formula, space group, case, functional, remark, smallest Zn-O bond distance at the O core of the dislocation [Å], d_max(Zn–O) at the O core [Å]
ZnO, P63mc, "basal 30° Shockley partial, Burgers vector 1/3⟨1-100⟩, line along ⟨11-20⟩, glide plane (0001), core structure: glide set, unreconstructed, dipole array with cores 15 Å apart", DFT-r2SCAN, not checked against measurements, 1.87, 2.11